Computed values

H2Se adsorbed on bare TiN(100) (coverage 0.86 per nm², intact) was studied in r2SCAN+rVV10 (remark: the program warned about an electronic state), where its shortest bond from adsorbate Se to surface Ti equals 2.81 Å and its largest change in Se-H bond length on adsorption equals 0.009 Å.